First-principles data

We ran r2SCAN on N1 O1 Ti4 Zn2 (Amm2) (1/1 superlattice) and found that its V/N is 12.6 Å3/atom.
When Cs2MnCdBr6 (P-3m1) (1 + 1 superlattice) is calculated with PET-OMat-S (machine-learned potential), the V/N is 36.2 Å3/atom.
We ran r2SCAN on As1 Bi1 Ga1 In1 (Pmm2) (1/1 superlattice) and found that its V/N is 30.1 Å3/atom.
We ran r2SCAN on Al6 Fe1 La2 Ru1 (P4/mmm) (2/2 superlattice) and found that its V/N is 20.0 Å3/atom.
When AlVO4 (aluminum orthovanadate) (Fd-3m) is calculated with PBEsol, the V/N is 11.0 Å3/atom.
We ran PBEsol on Mn1 Ni3 Pd2 Pt2 (I4mm) (1/1 superlattice) and found that its V/N is 13.0 Å3/atom.
We ran HSE06 on CaZnOS (calcium zinc oxysulfide) (P63mc) and found that its V/N is 17.5 Å3/atom.
When Ca2Ni3CuSi2 (P3m1) is calculated with SevenNet-0 (machine-learned potential), the V/N is 17.3 Å3/atom.